- hydroxylated monoclinic HfO2(-111), with 2.3 terminal OH and 2.3 bridging OH per nm², then modified (OH replaced by F: 3.1 per nm²), recoil ejection of HfF from the surface, kick along the outward normal to the group HfF as a whole, which has 5 Hf-O and 1 Hf-F bonds to the surface and whose Hf lies 1.85 Å below the highest atom, 1.31 nm² cell at 0 K: r²SCAN mean length of its Hf-O bonds to the surface (before the kick) 2.20 Å, length of its Hf-F bond to the surface (before the kick) 2.18 Å, Hf-F bond length within the group (before the kick) 1.91 Å, total Bader charge of the group (before the kick) 2.01 e, Bader charge of the kicked Hf (before the kick) 2.70 e, mean Bader charge of the F bonded to it (before the kick) -0.74 e